KZn7Pd7VF48 (#1) by r2SCAN0 => formation enthalpy -2.08 eV per atom
Mn4Fe4Si7 (#139) by r²SCAN => formation enthalpy -0.22 eV per atom
NbMn2Co4Bi4 (P4/mmm) by r²SCAN => formation enthalpy 0.13 eV per atom
HgZnGa3As3Se2 (#160) by r2SCAN+rVV10 => formation enthalpy -0.46 eV per atom